Computed values

diffusion of the Al self-interstitial along the coincidence interface of Al-terminated θ-CuAl2(001) with TiN(001), 1:4 lattice match, 0° rotation, strains of 0.3% and 0.3% in TiN / DFT-PBEsol (remark: the same calculation in r2SCAN missed its lab check; an idealized interface; the defect's lowest form includes an antisite, and might come apart) / migration barrier (along [010]): 0.27 eV / migration barrier (along [-100]): 0.27 eV / migration barrier in the easiest direction minus the bulk's: -0.60 eV / migration barrier in the easiest direction minus the bulk's, plus the segregation energy: -1.63 eV
polar orthorhombic HfO₂ (space group Pca2_1) with 6.25% of the cations replaced by Sc and 6.25% by Nb, fully relaxed, single Hf₂₈Sc₂Nb₂O₆₄ SQS / DFT (LDA) / mean static permittivity (at fixed strain): 22.0 / static permittivity along the long axis a (at fixed strain): 19.8 / static permittivity along b (at fixed strain): 24.4 / static permittivity along the polar axis c (at fixed strain): 21.8
clean Cu₂O(111), ordered monolayer of C6H6O (R-OH → RO* + H*, R = phenyl, H* on a surface anion) / optB88-vdW on rev-vdW-DF2 geometries (remark: not checked against measurements; a non-stoichiometric surface may be more stable; a small difference, which magnifies errors; at one density or more, not every molecule is bonded to the surface; at one density or more, protons moved, so the layer isn't quite the equation's product; at one density or more, includes a rearrangement of the surface) / reaction energy per added molecule (on going from 3.23 to 4.84 per nm², negative if favourable): -1.1 eV
Y-substituted AlN in the zinc blende structure, with an Y cation site fraction of 25%, fully relaxed, single Al₃₆Y₁₂N₄₈ SQS / DFT-PBEsol (remark: not checked against measurements) / lattice constant a: 4.584 Å
Al₂O₃-on-silicon system with (001) substrate orientation, O atom (bonded to 1 Si at 1.68 Å and 2 Al at 1.91 to 1.99 Å; 1.8 Å from the defect's centre; 1.2 Å into the amorphous Al2O3 from the interface) at an O vacancy (charge 0; 0.2 Å into the amorphous Al2O3 from the interface) in a stack / r²SCAN ΔSCF on HSE06 geometries (remark: atoms' shifts narrowly missed their lab check; one small model of the interface; includes a wider rearrangement of the stack) / core-level O 1s binding-energy shift (relative to the same atom without the defect): 0.90 eV
interstitial C atom at the TiN(111)/Al₃Sc(111) coincidence interface with N termination on the TiN side, areal solute density 1/0.87 nm⁻², commensurate 1:4 surface cells, θ = 0°, ε(TiN) = -3.4%, -3.4% / DFT-r2SCAN (remark: this method missed its lab check; an idealized interface, with no sites tried inside the TiN; the conductor would break within itself first) / Rice-Wang change in the work of separation per solute atom (negative if embrittling) (solute on the TiN fracture surface): -0.96 eV / change in the work of separation per area (solute on the TiN fracture surface): -0.18 J/m²
InAs (indium arsenide), zinc dopant on an indium site (Zn_In), in the q = -1 charge state / DFT-HSE06 (remark: its small supercell probably lowers the symmetry) / on-site force constant of Zn (in any direction): 5.5 eV/Å²
the gas-phase dissociative ionization e⁻ + S(OH)(OiPr) → S(OiPr) + OH⁺ + 2 e⁻ / ωB97M-V//ωB97X-D3(BJ) (remark: not checked against measurements) / thermochemical threshold energy at 0 K: 16.09 eV
CH₂C(CH₂)NH/θ-CuAl₂(001) (Al-terminated) / rev-vdW-DF2 (remark: this method missed its lab check; the surface itself rearranges) / formation energy (against CH4(g), NH3(g) and H2(g)): 1.65 eV
CH₃C(O)CHC(CH₂)O* → CH₂C(O)CHC(CH₂)O* + H* on Mo(111) / r²SCAN+rVV10//rev-vdW-DF2 (remark: not checked against measurements) / reaction energy (each species adsorbed separately): -0.45 eV
gas-phase reaction [FeBr2]2 → 2 FeBr2 / PBE0-D3(BJ) (remark: a ground state's spin is unsure) / dissociation enthalpy at 298 K: 142.6 kJ/mol / reaction entropy at 298 K and 1 bar: 168 J/(mol K)
SiHI* on the Si-terminated hexagonal MoSi₂(10-11) surface / RPBE//rev-vdW-DF2 (remark: the same calculation in rev-vdW-DF2 missed its lab check; the surface itself rearranges; some starts fell apart, so it may be short-lived) / formation energy (against SiH4(g), HI(g) and H2(g)): -1.00 eV